Calculated properties

When BaCaSb$_4$ (Pm) is calculated with r2SCAN+rVV10, the calculated bandgap is 0.0 eV.